Calculated properties

Ga3AlN2P2 (space group P3m1), under biaxial strain of -1% in the (11-20) plane
functional: GGA-PBE
DOS near EF (about ±0.2 eV): 0.077 states/eV per atom

TiTa (space group Cmmm), -2.4% [100] uniaxial strain
functional: CHGNet 0.3.0 (machine-learned potential)
remark: without LO-TO splitting
highest phonon wavenumber at q = 0 (without LO–TO splitting): 147 cm^-1

NiS (space group Fm-3m), -0.5% biaxial strain in the (001) plane
functional: CHGNet 0.3.0 (machine-learned potential)
strain energy Es: 1.615 meV atom⁻¹
average of the two in-plane principal stresses (tension taken as positive): -3.756 GPa

Gd2SiMoO8 (space group I-4), under biaxial strain of -1.5% in the (001) plane
functional: GGA-PBEsol
mean atomic volume: 11.6 Å^3/atom

GeSiC2 (space group P-6m2)
functional: rev-vdW-DF2
directionally averaged hole effective mass (harmonic mean): 0.521 m_0
VRH shear modulus G: 51.64 GPa
isotropic Young's modulus in the Voigt–Reuss–Hill (VRH) scheme: 128.8 GPa
elastic stiffness constant C11: 470.8 GPa
elastic stiffness constant C12: 156.0 GPa

HfMo2ReS8 (space group P3m1)
functional: PBE+D3(BJ)
ΔEf: -0.93 eV atom⁻¹

YGaAlN3 (space group Cm)
functional: MACE-MPA-0 (machine-learned potential)
frequency of the lowest Γ-point optical mode (negative values denote imaginary frequencies): 123.7 cm^-1

GaAs
functional: GGA-PBE
K0: 61 GPa
expt.: bulk modulus = 75.5 GPa (300 K, adiabatic)